First-principles data

Sc6Ru5 in Immm / r²SCAN / volume-normalized absorption cross section of a small nanosphere in water (400–700 nm): 14 μm²/μm³ / volume-normalized absorption cross section of a small nanosphere in water (700–1350 nm): 6.7 μm²/μm³
Na3Tl3MnI8 in R-3m / r2SCAN+U+rVV10 / cell volume per atom: 38.5 A^3/atom
CuInHfSe3 in P21/m / r²SCAN / energy separation between the two highest valence bands: 0.02 eV
ZnNiTe in R3m / r2SCAN+rVV10 / free-carrier plasma frequency: 3.76 eV / root-mean-square Fermi velocity: 4.33 ×10⁵ m/s / product of electrical resistivity ρ and carrier mean free path λ: 15.8 ×10⁻¹⁶ Ω m² / smallest principal plasma frequency: 1.67 eV / max. plasma freq.: 4.45 eV / resistivity × MFP along the best axis: 11.4 ×10⁻¹⁶ Ω m²
Fe9Ir3B4 in Pm / r²SCAN / number of 3d electrons per iron atom in filled states: 6.7 / Fe 3d-band center vs. EF (occupied states): -2.99 eV / number of 5d electrons per iridium atom in filled states: 7.9 / Ir 5d-band center vs. EF (occupied states): -3.86 eV / number of 2p electrons per boron atom in filled states: 2.8 / B 2p-band center vs. EF (occupied states): -4.97 eV
C13H24OS2 in P2_1 / r2SCAN+rVV10 / mean Bader atomic volume of carbon: 8.2 Å^3 / mean Bader atomic volume of hydrogen: 6.6 Å^3 / mean Bader atomic volume of oxygen: 17.7 Å^3 / mean Bader atomic volume of sulfur: 20.3 Å^3
LaIrSn in Pnma / r²SCAN / lightness (L*): 72 / CIE a*: 3 / colour coordinate b*: -2 / C*ab: 3
La5In2Ga in Pbam / r²SCAN / mean Bader atomic volume of lanthanum: 28.2 Å^3 / mean Bader atomic volume of indium: 40.1 Å^3 / mean Bader atomic volume of gallium: 33.5 Å^3